Task: estimate the vdW-DF2 result for a neutral C<sub>i</sub> center in Cu<sub>9</sub>In<sub>2</sub>Mg in C2/m, No. 12 (supercell size: 36 atoms).
Answer: density of states within about 0.4 eV of the Fermi energy 0.324 states/eV per atom

Task: estimate the r²SCAN+D3(BJ) result for Ni<sub>2</sub>Se<sub>3</sub>Te in C2/m, No. 12.
Answer: average nearest-neighbor distance around Te (CN = 3) 2.545 Å

Q: What does HISS give for the (110) surface of CoFeNi<sub>4</sub> in Pmm2, No. 25 (8.0 Å thick)?
A: The calculated band gap is 0.00 eV.

Q: What does LDA give for a Bi<sub>Si</sub> center (site 4 of 5) in CSi<sub>4</sub> in C2, No. 5 (site fraction 1/32) (remark: doubtful: it includes the strain energy of another functional's geometry)?
A: The ΔE<sub>sub</sub> is 2.35 eV.

Task: estimate the HISS+SOC result for the (100) surface of La<sub>3</sub>NOS<sub>2</sub> in C2/m, No. 12 (7.8 Å thick) (remark: doubtful: it includes the strain energy of another functional's geometry).
Answer: surface formation energy 1.34 J m⁻²

Task: estimate the r²SCAN+D3(BJ) result for Y2ScGe2 in P4/mbm.
Answer: ΔH<sub>f</sub> -0.98 eV per atom

Task: estimate the r²SCAN result for V2TaNbO8 in Immm.
Answer: V/N 11.0 A^3/atom

Task: estimate the r²SCAN result for a (100) film of Sr2NiO3Cl (about 8 Å thick, with V for the outermost Ni).
Answer: highest spin moment of any atom 1.582 Bohr magnetons

Task: estimate the mBEEF result for a H<sub>N</sub> center (site 2 of 3) in N<sub>3</sub>Nb<sub>2</sub>Ti in P-6m2, No. 187 (dopant: H, 5.56%).
Answer: density of states within about 0.4 eV of the Fermi energy 0.368 states/eV per atom

Q: What does LDA give for KPPb in P6<sub>3</sub>mc, No. 186 (remark: doubtful: it includes the strain energy of another functional's geometry)?
A: The ΔH<sub>f</sub> is -0.28 eV per atom.

Q: What does BLYP give for the (100) surface of Bi<sub>2</sub>PdY in P4/nmm, No. 129 (9.2 Å thick) (remark: doubtful: it includes the strain energy of another functional's geometry)?
A: The surface formation energy is 0.31 J m⁻².

Q: What does PBEsol give for Al<sub>3</sub>AsP<sub>2</sub> in Cc, No. 9?
A: The D<sub>calc</sub> is 2.838 g/cc, the mean nearest-neighbour distance is 2.382 Å, the unit-cell parameter a is 6.783 Å, the lattice parameter b is 11.75 Å, the c is 6.782 Å and the β (conventional cell) is 109.4 deg.

Q: What does LDA give for In<sub>2</sub>PSb in P3m1, No. 156?
A: The calculated occupied-unoccupied gap is 0.000 eV.

Q: What does HISS give for CoF<sub>6</sub>Pt in R-3, No. 148?
A: The highest spin moment of any atom is 2.733 Bohr magnetons.

Q: What does PBEsol give for Rh<sub>2</sub>Y<sub>2</sub>Zn in C2/c, No. 15?
A: The θ<sub>D</sub> from elastic constants is 262.8 K.

Q: What does PBEsol give for a Nb<sub>Si</sub> center (site 2 of 4) in O<sub>2</sub>Si in P1, No. 1 (dopant: Nb, 25%)?
A: The unit-cell parameter a is 5.137 Å, the lattice parameter b is 7.247 Å, the c is 7.089 Å, the doped-site bond distance d<sub>avg</sub>, averaged over the 4 nearest neighbours is 1.909 Å and the volumetric strain based on volume per atom is 13.51 %.